First-principles data

AM05 run on tetragonal barium gallium germanide (BaGa4Ge3) [P4/mmm] finished: heat of formation = -0.21 eV/atom
LDA run on orthorhombic beryllium mercury zinc telluride (BeHgZnTe3) [Imm2] finished: heat of formation = -0.26 eV/atom
SevenNet-0 (machine-learned potential) run on Ga2C [P63/mmc] finished: heat of formation = 0.44 eV/atom
PBEsol run on trigonal Pd-Cd-In compound Pd9Cd2In [P-3m1] finished: heat of formation = -0.31 eV/atom
PET-OMAD-S (machine-learned potential) run on tetragonal Ag2 Hg1 Sb1 Te4 [I-42m] finished: heat of formation = 0.02 eV/atom
rVV10 run on rhombohedral Cl2 H1 La1 [R3m] finished: heat of formation = -2.02 eV/atom
HSE06 run on orthorhombic C1 N2 Ta1 W2 [Amm2] (remark: doubtful: it includes the strain energy of another functional's geometry) finished: heat of formation = -0.43 eV/atom
r2SCAN run on orthorhombic As2 Ga2 In2 P1 Sb1 [Cmm2] finished: heat of formation = -0.33 eV/atom